Calculations on hexagonal LaPd$_{2}$Ga$_{3}$ (space group #191) with PBEsol (remark: without LO-TO splitting) yield a top optical phonon of 246 cm⁻¹.